With PBEsol ΔSCF on r²SCAN+rVV10 geometries, we obtain for a C atom (in CO; bonded to O, and to N and Si of the surface) of reacted CO (turned into CH2NO (with NH2 from the slab, on Si)) on Si$_3$N$_4$(0001) (β phase, NH$_2$: 6.0 nm⁻², NH: 6.0 nm⁻²) (coverage 0.67 per nm²) (remark: its lab check passed, but had no case like this; other products may be lower; less sure, as electrons probably drifted into a level that the hole pulls down) a core-level C 1s binding energy (from the vacuum level of the adsorbate-free surface, calibrated to one measured line) of 290.79 eV.
Calculations on a $\mathrm{Al_{Zn}}$ center in rhombohedral indium gallium zinc oxide (ZnInGaO$_4$) (space group R3m) (with the pure elements as reservoirs) with rev-vdW-DF2 with HSE06 band edges (remark: not checked against measurements) yield a formation energy with Fermi level in mid gap of -4.88 eV and a most stable charge with Fermi level in mid gap of 1 e.
With ωB97M-V with measured sublimation enthalpies and rev-vdW-DF2's formation energy of the solid, we obtain for the reaction Ru(dmbd)(CO)3(g) + 3 [Al(N(CH3)2)3]2(g) → RuAl6(s) + dmbd(g) + 9 HN(CH3)2(g) + 9 CH3NCH2(g) + 3 CO(g) (dmbd: 2,3-dimethylbutadiene) (remark: this method missed its lab check) a reaction enthalpy at 298 K of 21.37 eV.
Calculations on the reaction Ru(EtCp)(dmpd)* → Ru(cyclo[C(CHCH3)CHCHCHCH])(dmpd)* + H* on Ru(0001) precovered with 10.1 H per nm² (1.59 nm² cell, dmpd: 2,4-dimethylpentadienyl) with optB88-vdW//rev-vdW-DF2 (remark: the same calculation in rev-vdW-DF2 missed its lab check on clean surfaces' barriers; the search may have missed a lower arrangement of the layer) yield an activation barrier from the adsorbed reactant of 0.74 eV and an energy of the transition state less that on the clean surface, both relative to the gas of 0.37 eV.
Calculations on the gas-phase ion-pair formation e⁻ + GaMe2(CF3) → GaMe2⁺ + CF3⁻ + e⁻ with r²SCAN-D4//ωB97X-D3(BJ) (remark: not checked against measurements) yield a thermochemical threshold energy at 0 K of 7.55 eV.
With r²SCAN+rVV10, we obtain for Si-doped tetragonal Hf$_{0.5}$Zr$_{0.5}$O$_2$ (P42/nmc) with 6.25% of the cation sites substituted (clamped to the polar phase's (111) plane at +1% biaxial strain, in its own lowest orientation, one quasi-random Hf15Zr15Si2O64 cell) (remark: the tetragonal cell is distorted, and is tetragonal only on average) a volume per cation site of 33.43 Å³ and a mean in-plane stress (positive if tensile) of 0.0 GPa.
With HSE06//r²SCAN+rVV10, we obtain for the reaction 1/2 O2(g) → O(surface) on Si0.5Ge0.5(100)-(2×1), with one H on each dimer atom, after adsorbing 13.1 O per nm² (1.23 nm² cell) (remark: r2SCAN+rVV10 missed its lab check on metals; a rebuilt layer, which a real surface needn't reach; one random arrangement of the alloy) a mean reaction energy (from zero up to this coverage) of -3.70 eV and a mean reaction energy (from 6.5 per nm² up to this coverage) of -3.76 eV.
With DFT-PBEsol, we obtain for oxygen at the coincidence-lattice interface of aluminum (111) with the titanium-terminated (111) face of TiN (one solute atom per 0.90 nm², matched at 13:12 surface cells, rotated by 16.1°, TiN strained by -1.7% and -1.7%) (remark: not checked against measurements; an idealized interface, with no sites tried inside the TiN) a segregation energy from an interstitial site in bulk Al (negative if bound) (most stable site) of -0.28 eV.
With ωB97M-V//ωB97X-D3(BJ), we obtain for an intermediate of the gas-phase oxidative addition Ru(dmbd)(CO)2 + CH4 → RuH(dmbd)(CH3)(CO)2 (singlet, with both the old and the new bonds; dmbd: 2,3-dimethylbutadiene) (remark: not checked against measurements) an enthalpy at 298 K relative to the separated reactants of -27.6 kJ/mol.
With ωB97M-V/SMD//B3LYP-D4, we obtain for the Ti–O scission reaction between HF and a water-solvated titanium silicate cluster (Ti(OH)$_3$-OSi(OH)$_3$) (3 further explicit waters, etchant at 1 mol/L, a path on which the metal first binds the new group) (remark: this method missed its lab check; includes the metal's uptake of water; the metal may hold too few waters; forms with a further bridge, which can be much lower, were left out) a Gibbs energy of the product complex relative to the separated reactants (25 °C) of -2.8 kJ/mol.
Calculations on a Zn atom (bonded to 4 O; 2.67 Å from the defect) at an O vacancy (charge 0; the missing O was bonded to 2 In and 1 Ga; nearest metals Ga at 1.4 Å, In at 1.8 Å, In at 2.3 Å, Zn at 2.7 Å and Zn at 3.4 Å) in amorphous In-Ga-Zn oxide (In:Ga:Zn = 4:2:3) with DFT-r2SCAN (remark: such values missed their lab check; a learned potential made the glass) yield a quadrupole coupling C_Q of ⁶⁷Zn of 18.0 MHz and a field-gradient asymmetry η of 0.67.
Calculations on the reaction O-Si(OEt)3* + H → O-Si(OEt)2(OCHMe)* + H2 (hydrogen abstraction by a radical; following O-H* + Si(OEt)4 → O-Si(OEt)3* + EtOH; the grafted Si is bonded to one O of the surface) on α-cristobalite SiO2(101) with 4.9 single silanols per nm² (1.63 nm² cell) with r²SCAN+rVV10 (remark: not checked against measurements) yield an activation barrier (from the adsorbed state) of 0.08 eV, a transition-state energy (relative to the separated reactants) of 0.06 eV, a reverse barrier (from the adsorbed products) of 0.47 eV and an overall barrier (largest rise from any state to a later one, desorption included) of 0.08 eV.